{"formula": "eitelite MgNa2C2O6", "case": "at p = 5 GPa", "xc": "r²SCAN", "static εr": 6}